Computed values

With r²SCAN, we obtain for antisite silicon on the nitrogen sublattice neighboring a magnesium atom occupying a silicon lattice site in beta-silicon nitride [No. 176] (ground-state configuration in each charge state) (remark: not checked against measurements) a lowest principal value of the elastic dipole (positive if it expands the crystal) (charge +1, Fermi level at the valence band top) of -4.8 eV, a middle principal value of the elastic dipole (positive if it expands the crystal) (charge +1, Fermi level at the valence band top) of 5.1 eV and a highest principal value of the elastic dipole (positive if it expands the crystal) (charge +1, Fermi level at the valence band top) of 13.3 eV.
Calculations on the reaction Si-H + HCl → Si-Cl + H2 of one molecule with one Si-H bond in a-Si:H with 10 at.% H (H12Si108 model) (cleaving one typical 1.5 Å bond, attacked Si center with r_Si–H = 1.50 Å and r_Si–Si = 2.33/2.35/2.48 Å, leaving H coordinated by 1 Si) with PBE0-D3(BJ) on r2SCAN+rVV10 geometries (remark: a learned potential made the glass) yield a calculated gap of the cell at Γ (before the molecule comes) of 2.23 eV, a calculated gap of the cell at Γ (with the molecule beside it, before it reacts) of 2.24 eV, a calculated gap of the cell at Γ (at the transition state) of 2.22 eV and a calculated gap of the cell at Γ (in the product) of 2.21 eV.
With ωB97M-V//ωB97X-D3(BJ), we obtain for gaseous NbF5(SMe2) (name: (dimethyl sulfide)pentafluoroniobium) a S 3p share of the orbital emptied by vertical ionization of 75 %, a H 1s share of the orbital emptied by vertical ionization of 10 %, a F 2p share of the orbital emptied by vertical ionization of 5 % and a root-mean-square radius of the orbital emptied by vertical ionization of 1.7 Å.
Calculations on substitutional hydrogen on an oxygen site, H_O, in amorphous indium gallium tin oxide (In:Ga:Sn = 1:1:1) (EF = CBM, chemical-potential references ½O2, ½H2) with DD-PBE0 (remark: a learned potential made the glass; not checked against measurements; some of its traps are shallow in r2SCAN, and may ionise in a larger cell; at some sites another trap is over 1 eV lower) yield a standard deviation over sites of the formation energy (charge -1) of 0.55 eV.
Calculations on the band of the Si-O stretch of OH bonded to Hf and Si (one mode per cell) at the reacting site before the step O-HfCl3* + H2Se → O-HfCl2(SeH)* + HCl (earlier: HfCl4 binds at O-H and loses Cl as HCl) on α-cristobalite SiO2(101) with 4.9 single silanols per nm² (1.6 nm² cell) with GGA-PBEsol (remark: not checked against measurements; less sure, as it couples to atoms that were held) yield an infrared intensity (per cell, field normal to the surface) of 47 km/mol.
Calculations on amorphous InGaZnO4 with 3.4 HCl nm⁻² adsorbed on the clean surface (periodic surface cell, 1.16 nm² in area) with r2SCAN+rVV10 (remark: a rebuilt layer, which a real surface needn't reach; one patch of a glass that a learned potential made) yield a shift of the vacuum level from the unmodified surface (against the potential deep in the slab) of -0.32 eV.
With RPBE//rev-vdW-DF2, we obtain for the reaction Cu(hfac)(cod)* → Cu(hfac)* + cod* on Al-terminated θ-CuAl2(001) precovered with 13.7 H per nm² (1.83 nm² cell, cod: 1,5-cyclooctadiene, hfac: hexafluoroacetylacetonate) (remark: the surface itself rearranges; the layer rearranges into a higher form than its reference, and a lower one may exist; an adsorbed state may be short-lived; it may split as it lands; the barrier may be too high, as the path starts above the reactants' lowest state; may include a further rebuilding of the surface; the path may rise further; only an estimate, as no saddle converged; further bonds break past the saddle) an activation barrier from the adsorbed reactant of 1.06 eV.
With HSE, we obtain for polar o-HfO2 co-doped on the cation sublattice with Y (9.38%) and V (9.38%) (zero stress, one Hf26Y3V3O64 special quasirandom structure (SQS)) (remark: not checked against measurements; the polar phase is strongly distorted) a lattice constant a of 5.359 Å, a lattice constant b of 5.032 Å and a lattice constant c of 5.087 Å.
Calculations on Zn-precovered Mo(110) (14.3 Zn per nm²) with adsorbed MoOCl3 (slab area 1.12 × 10⁻¹⁴ cm² per cell) with r2SCAN+rVV10//rev-vdW-DF2 (remark: the same calculation in rev-vdW-DF2 missed its lab check on clean surfaces; an adsorbed state may be short-lived; it may split as it lands) yield a change in adsorption energy from the clean surface (positive if weaker) of 3.48 eV.
With r2SCAN-D4//ωB97X-D3(BJ), we obtain for the reactant adduct in the vapor-phase protolysis step W(NH2)3Cl2 + NH3 → W(NH2)4Cl + HCl (S = 1/2) (remark: not checked against measurements; strong spin-orbit coupling is left out) an enthalpy at 298 K relative to the separated reactants of -69.3 kJ/mol.
With PBEsol on HSE06 geometries, we obtain for a missing oxygen atom neighboring a gallium atom occupying a titanium lattice site in rutile titania [No. 136] (charge +2, spin 1/2, about C1 symmetry, nucleus: O with 1 Ga at 2.02 Å and 2 Ti at 2.14 to 2.18 Å, with the most spin) an isotropic ¹⁷O hyperfine coupling a of -22.5 MHz, an axial ¹⁷O hyperfine coupling b (A∥ = a + 2b) of -82.3 MHz, a quadrupole coupling eQVzz/h of ¹⁷O of -6.52 MHz and a net spin on the atom (in its Voronoi cell) of 0.571 electrons.
Calculations on strontium fluoride (SrF2) [No. 225] (C1 (fluorite) structure, fully relaxed tensile deformation in the [100] direction) with HSE06 on r2SCAN geometries (remark: the same calculation in r2SCAN missed its lab check; in r2SCAN an instability sets in before the peak) yield an ideal tensile strength (estimated at r2SCAN's peak strain) of 34.1 GPa.
With TASK on r2SCAN geometries, we obtain for bulk BAs (F-43m) in which Sn substitutes for 3.12% of the B (N_Sn = 1.1×10²¹ cm⁻³) (periodically doped with neutral impurities, r2SCAN cell parameters from before doping, excluding SOC) (remark: the same calculation in HSE06 missed its lab check) a calculated change in the band gap on doping (between the host-like band edges) of -0.131 eV.
Calculations on the (110) twin boundary in monoclinic HfO2 with Y substituted on a Hf site (substituting on the most open Hf site, charge -1, one solute atom per 1.15 nm²) with r²SCAN (remark: not checked against measurements; no finite-size charge correction) yield a segregation energy from a substitutional site in bulk HfO2 (negative if bound) of -0.10 eV.
Calculations on the recoil ejection of GeCl from the surface of initially bare Ge(100), with buckled dimers (p(2×2)), then modified (added HCl: 0.8 per nm²) (kick along the outward normal to the group GeCl as a whole, which has 3 Ge-Ge bonds to the surface and whose Ge lies 2.04 Å below the highest atom, 1.28 nm² cell at 0 K) with r2SCAN molecular dynamics (remark: this method missed its lab check on differences between elements' cohesive energies; a weaker kick sends it skimming sideways, and might free it in the end; the threshold for a recoil of one of its atoms alone could be quite different) yield a threshold recoil energy of 6.54 eV and a ratio of the threshold recoil energy to the frozen-atom removal energy of 1.35.
With RPBE//r2SCAN+rVV10, we obtain for the reaction O(surface) + Br2(g) → 2 Br(surface) + 1/2 O2(g) on initially bare (110)-oriented rutile GeO2 after replacement of 2.8 × 10¹⁴ O atoms/cm² with 2 Br per atom removed (periodic surface cell, 1.07 nm² in area) (remark: not checked against measurements; sensitive to the slab's thickness) a mean reaction energy (from zero up to this coverage) of 1.29 eV.
Calculations on a Ga atom (with a share of the trapped electrons; neighbours O at 1.88, 1.92, 1.93 and 2.19 Å; nearest metal In at 2.85 Å; 1.76 Å from the defect) at an O vacancy holding one H (charge -1; as H on metal; the missing O was bonded to 1 In, 1 Ga and 1 Zn; nearest metals In at 1.7 Å, Ga at 1.8 Å, Ga at 2.7 Å, Ga at 3.1 Å and In at 3.7 Å) in In-Ga-Zn oxide (amorphous, 3:2:1 metal atomic ratio) with r²SCAN (remark: not checked against measurements; a learned potential made the glass; metals trap two of the electrons, and in HSE06 such forms are almost never as stable as charge +1; includes a lasting rearrangement of the glass; without the cell's charged background, about 0.2 eV higher per unit of positive charge; with the core hole its sign may differ) yield an initial-state Ga 1s binding-energy shift (relative to its element's mean in the defect-free film) of 0.09 eV and an initial-state Ga 1s binding-energy shift (relative to the same atom without the defect) of 0.26 eV.
Calculations on gaseous Sb(vinyl)Cl2 (name: dichloro(vinyl)antimony) with binary-encounter-Bethe (BEB) theory on G0W0 levels//ωB97X-D3(BJ) (remark: this method missed its lab check) yield a peak total electron-impact ionization cross section of 16.5 Å².
Calculations on interstitial Ta in α-Al2O3 [R-3c] (net spin 2 μB at charge -1 and 1 μB at charge -2, in a metastable form at charge -2) with r2SCAN + one-dimensional multiphonon theory with HSE06 coupling (remark: one charge is never the lowest (negative U); the spin is unsure; other routes probably dominate; such values missed their lab check badly, and real capture can be far faster) yield a direct multiphonon capture cross-section at 300 K (electron capture at charge -1) of 2.4e-19 cm².
With rev-vdW-DF2, we obtain for an ordered monolayer of the phosphonic acid C10H6F17O3P (R-PO(OH)2 → RPO3H* + ½ H2, R = 1H,1H,2H,2H-perfluorodecyl) on bare WC(0001), ending in W (molecules packed at 2.28 per nm², 1 to a cell) (remark: not checked against measurements) a reaction energy per molecule (from the uncoated surface and the gas, negative if favourable) of -3.15 eV, a reaction energy per area (from the uncoated surface and the gas, negative if favourable) of -7.2 eV/nm² and a work function of the uncoated surface of 5.13 eV.
Calculations on Cr on La's site in hexagonal La2O3 [P-3m1] (net spin 1 μB at charge +2 and 2 μB at charge +1) with r²SCAN (remark: such energies were too low in their lab check) yield a vertical emission energy if radiative (electron capture at charge +2) of 2.07 eV and a vertical photoionization energy (electron release from charge +1) of 4.21 eV.
Calculations on the reaction CoCl2(g) + SiH2Cl2(g) → Co(SiHCl2)Cl(g) + HCl(g) with PBE0-D3(BJ)//ωB97X-D3(BJ) (remark: not checked against measurements; the saddle lies below the separated products) yield an activation enthalpy at 298 K (from separated reactants, quartet path) of 124.3 kJ/mol.
With r2SCAN+rVV10//rev-vdW-DF2, we obtain for chd adsorbed on Ir(111) precovered with 1.9 (Cp) per nm² (1.61 nm² cell, chd: 1,3-cyclohexadiene) (remark: the same calculation in rev-vdW-DF2 missed its lab check on clean surfaces; the layer has a lower arrangement that the search missed; the clean surface's cell may differ in width) a change in adsorption energy from the clean surface (positive if weaker) of 0.40 eV.
With harmonic transition-state theory on rev-vdW-DF2, we obtain for CH3OH* → CH3* + OH* on C2H5/Ru(10-15) (C2H5 precoverage = 5.9 nm⁻²) (slab area 1.35 × 10⁻¹⁴ cm² per cell) (remark: this method missed its lab check on clean surfaces' barriers; the layer has a lower arrangement that the search missed; the search may have missed a lower arrangement of the layer) a log10 of the forward rate constant in s⁻¹ (200 °C) of -2.7, a log10 of the forward rate constant in s⁻¹ (300 °C) of 0.0, a log10 of the forward rate constant in s⁻¹ (400 °C) of 2.0 and a log10 of the reaction probability per collision from the gas (300 °C, if the layer doesn't block it) of -12.6.
With r²SCAN, we obtain for a tin atom occupying a zinc lattice site in zinc(II) selenide (ZnSe) (charge +2, atom: Sn with 4 Se at 2.56 Å, part of the defect) a Bader charge of Sn (ground state) of 1.25 e.
With r2SCAN+rVV10//rev-vdW-DF2, we obtain for the reaction tmeda* → CH3N(CH2)CH2CH2N(CH3)CH3* + H* on Al-terminated NiAl(100) (tmeda: tetramethylethylenediamine) (remark: not checked against measurements) a reaction energy (each species adsorbed separately) of -0.70 eV.
Calculations on an O atom (bonded to 2 Si at 1.63 to 1.64 Å with an angle of 166°; 2.8 Å from the defect's centre; 2.8 Å into the amorphous SiO2 from the Si/SiO2 interface at the channel's upper face) at interstitial H (charge 0; spin moment 1 μB; 1.3 Å into the amorphous SiO2 from the Si/SiO2 interface at the channel's upper face) in a stack of ZrO2/SiO2/Si(001) with PBEsol ΔSCF on HSE06 geometries (remark: atoms' shifts narrowly missed their lab check; one small model of the interface) yield an initial-state part of the O 1s shift (relative to the same atom without the defect) of 0.02 eV and a final-state (screening) part of the O 1s shift (relative to the same atom without the defect) of -0.05 eV.
Calculations on O2* → 2 O* on P-precovered Rh(111) (6.0 P/nm²) (slab area 1.01 × 10⁻¹⁴ cm² per cell) with optB88-vdW//rev-vdW-DF2 (remark: the same calculation in rev-vdW-DF2 missed its lab check on clean surfaces' barriers; no saddle, as the path falls straight to the products; a reactant or product has no intact minimum) yield an energy of the proposed path's top above the separately adsorbed products of 3.70 eV and an energy of the proposed path's top relative to the gas-phase reactant of -1.21 eV.
Calculations on the reaction Hf(tfac)* + 3 F* → Hf vacancy + HfF3(tfac)(g) (tfac = trifluoroacetylacetonate) at a top Hf atom (originally bonded to 6 F; already out on the surface, 6.3 Å from its lattice site) on fluorinated monoclinic HfO2(-111), with 18.3 F per nm² (in a rebuilt form of the surface, 1.31 nm² cell) with ωB97M-V//r2SCAN+rVV10 (remark: not checked against measurements; the surface has many rebuilt forms, and lower ones may exist; the surface is metastable, as it has a lower form) yield a desorption energy of the etch product of 3.57 eV.
Calculations on a rhenium atom occupying a silicon lattice site in zirconium orthosilicate (ZrSiO4) [No. 141] with HSE yield a distance from the Re atom to its nearest neighbour, O (charge -5) of 1.97 Å and a displacement of the Re atom from the lattice site (charge -5) of 0.59 Å.
With r2SCAN on r2SCAN+rVV10 geometries, we obtain for a Ti atom (bonded to 4 O, and to 2 Ni of the surface) of intact adsorbed Ti(OMe)4 on NiSi(010) (clean surface, Pnma indexing, b = shortest axis) (surface coverage 0.89 nm⁻²) (remark: the thin slab distorts; the surface is metastable, as it has a lower form; partly dissociated, with a bond stretched by over 18%) a Bader charge of Ti (ground state) of 1.88 e, a Bader charge of Ti (with the core hole, counting its charge) of 1.51 e and an adsorbate's gain of Bader electrons with the core hole (which overstates the charge transfer) of 1.25.
With ωB97M-V/C-PCM//B3LYP-D4 with no outer waters, we obtain for [Hf(C2O4)(OH)4]²⁻ + C2H2O4 ⇌ [Hf(C2O4)2(OH)2(H2O)]²⁻ + H2O in water (ligand, in any protonation state: oxalate) (remark: not checked against measurements, and ωB97M-V/SMD's mean absolute error on binding constants is 9.3 log units) a log10 of the equilibrium constant at 25 °C of 19.5.